First-principles data

(10$\bar{1}$0) Bi$_2$CoIn$_6$ surface (P$\bar{6}$2m, #189), 6.9 Å thick film by DFT-PBEsol -> work function Φ 4.20 eV
Y2PdAuAl4 (Amm2), (010) surface, 10.9 Å film by WC -> work function Φ 3.71 eV
Ag$_2$LaLiP$_2$, (10$\bar{1}$0) surface slab, ca. 15 Å thick, in the ordered crystal's own setting, outermost Ag sites occupied by In by AM05 -> work function Φ 4.36 eV
Al$_3$GaN$_3$Sb, neutral Sb vacancy (V$_\text{Sb}$) in a sheet, 32-atom supercell by DFT-PBEsol (remark: doubtful) -> work function Φ 4.44 eV
(11$\bar{2}$0) BaGePd$_2$ surface (P6$_3$/mmc, #194), 6.6 Å thick film by DFT-r2SCAN -> work function Φ 3.02 eV
TiWCu (P4/nmm), (100) surface, 4.7 Å film by vdW-DF -> work function Φ 3.38 eV
Sc3SbSe2 (C2/c), (010) surface, 5.9 Å film by r²SCAN+SOC -> work function Φ 3.77 eV
(010) PdZn$_5$ surface (Cmmm, #65), 11.5 Å thick film by DFT-HSE06 -> work function Φ 4.30 eV
La3PdGa3Ge2 (P-62m), (10-10) surface, 6.3 Å film by r²SCAN+SOC -> work function Φ 2.68 eV
(100) Pd$_3$Pt$_2$Zn$_2$ surface (C2/m, #12), 13.1 Å thick film by DFT-HSE06 -> work function Φ 4.78 eV
(101) AgAl$_3$ surface (P4/nmm, #129), 11.3 Å thick film by HLE17 -> work function Φ 4.85 eV
La2Zn2In (P4/mbm), (100) surface, 14.4 Å film by N12 -> work function Φ 2.44 eV